r2SCAN ΔSCF on r2SCAN+rVV10 geometries run on clean α-Al2O3(0001) surface, surface Al atom (bonded to 3 O and H; 0.3 Å above the adsorbate-free surface's top heavy atom) beside intact adsorbed SiHMe3, coverage 0.73 per nm² (remark: its lab check passed, but had no case like this; at best metastable, as a reacted form is lower) finished: core-level Al 2p3/2 binding-energy shift (relative to the substrate's own line) = -0.14 eV, initial-state part of the Al 2p3/2 shift (relative to the substrate's own line) = -0.37 eV, final-state (screening) part of the Al 2p3/2 shift (relative to the substrate's own line) = 0.23 eV